DFT results

According to r2SCAN+SOC, Zn2Ga3AlIn2 (Immm) has a formation energy of 0.2 eV per atom.
At the PET-OMat-S+D3(BJ) (machine-learned potential) level, monoclinic Hg4ZnMgS6 (Cm, monoclinic) shows a formation energy of -0.5 eV per atom.
According to TM, tetragonal Ga2TiCd (P4/mmm, tetragonal) has a formation energy of -0.3 eV per atom.
At the HSE06 level, tetragonal BiCoRh2 (I4/mmm, tetragonal) (remark: doubtful: it relaxed to a cell whose proportions differ from the given one's by over 8%) shows a formation energy of -0.3 eV per atom.